Simulation summary

Crystal & Space group & System & Method & Result \\
\hline
CoNi2OsIr2Pt4 & P4/mmm & (105) surface, slab: large & learned potential, on a structure that it relaxed and DFT didn't & adsorption energy of N by a learned potential, on a structure that it relaxed and DFT didn't -0.33 eV; adsorption energy of O by a learned potential, on a structure that it relaxed and DFT didn't 0.48 eV; adsorption energy of N less that of O by a learned potential, on a structure that it relaxed and DFT didn't -0.80 eV \\
cubic MgFeIr2 & Fm-3m & (110) surface, slab: large & learned potential, on a structure that it relaxed and DFT didn't & adsorption energy of N by a learned potential, on a structure that it relaxed and DFT didn't -0.45 eV; adsorption energy of O by a learned potential, on a structure that it relaxed and DFT didn't -0.19 eV; adsorption energy of N less that of O by a learned potential, on a structure that it relaxed and DFT didn't -0.27 eV \\
tetragonal EuTiO3 & I4/mcm & (100) surface & learned potential, on a structure that it relaxed and DFT didn't & adsorption energy of N by a learned potential, on a structure that it relaxed and DFT didn't 2.78 eV \\
tetragonal CoNi2OsRh2Pt3 & I4mm & (109) surface, slab: large & learned potential, on a structure that it relaxed and DFT didn't & adsorption energy of N by a learned potential, on a structure that it relaxed and DFT didn't -0.69 eV; adsorption energy of O by a learned potential, on a structure that it relaxed and DFT didn't 0.03 eV; adsorption energy of N less that of O by a learned potential, on a structure that it relaxed and DFT didn't -0.71 eV \\